DFT results

an adlayer of CH3C on Al-terminated RuAl(100), 1.07 nm² cell by optB88-vdW//rev-vdW-DF2 (remark: not checked against measurements) → integral formation energy per adsorbate at 0.9 nm⁻², CH4(g)/H2(g) references 2.68 eV, integral formation energy per adsorbate at 2.8 nm⁻², CH4(g)/H2(g) references 2.65 eV, integral formation energy per adsorbate at 3.7 nm⁻², CH4(g)/H2(g) references 2.65 eV, integral formation energy per adsorbate at 4.7 nm⁻², CH4(g)/H2(g) references 2.64 eV, integral formation energy per adsorbate at 5.6 nm⁻², CH4(g)/H2(g) references 2.63 eV, integral formation energy per adsorbate at 6.5 nm⁻², CH4(g)/H2(g) references 2.65 eV
Rh(111) slab with an Al(CH3) adsorbate layer, 1.01 nm² cell by RPBE//rev-vdW-DF2 (remark: not checked against measurements) → integral formation energy per adsorbate at 1.0 nm⁻², Al(s)/CH4(g)/H2(g) references -0.91 eV, integral formation energy per adsorbate at 4.0 nm⁻², Al(s)/CH4(g)/H2(g) references -0.98 eV, integral formation energy per adsorbate at 6.0 nm⁻², Al(s)/CH4(g)/H2(g) references -0.94 eV, integral formation energy per adsorbate at 7.0 nm⁻², Al(s)/CH4(g)/H2(g) references -0.91 eV, integral formation energy per adsorbate at 7.9 nm⁻², Al(s)/CH4(g)/H2(g) references -0.81 eV, integral formation energy per adsorbate at 8.9 nm⁻², Al(s)/CH4(g)/H2(g) references -0.68 eV
Ru(0001) slab with a CH3C adsorbate layer, 1.02 nm² cell by r²SCAN+rVV10//rev-vdW-DF2 (remark: a forced packing, past saturation) → integral formation energy per adsorbate at 12.8 nm⁻², CH4(g)/H2(g) references 2.08 eV
layer of N(CH3)2 adsorbed on the silicon/titanium-terminated (131) face of TiSi2 in the C54 structure (indexed with a < b < c), 1.11 nm² cell by optB88-vdW//rev-vdW-DF2 (remark: not checked against measurements) → adsorbate formation energy, averaged over all adsorbates at 0.9/nm², with respect to CH4(g), NH3(g) and H2(g) 0.57 eV, adsorbate formation energy, averaged over all adsorbates at 1.8/nm², with respect to CH4(g), NH3(g) and H2(g) 0.55 eV, adsorbate formation energy, averaged over all adsorbates at 2.7/nm², with respect to CH4(g), NH3(g) and H2(g) 0.53 eV, adsorbate formation energy, averaged over all adsorbates at 3.6/nm², with respect to CH4(g), NH3(g) and H2(g) 0.68 eV, adsorbate formation energy, averaged over all adsorbates at 4.5/nm², with respect to CH4(g), NH3(g) and H2(g) 0.84 eV, adsorbate formation energy, averaged over all adsorbates at 5.4/nm², with respect to CH4(g), NH3(g) and H2(g) 1.05 eV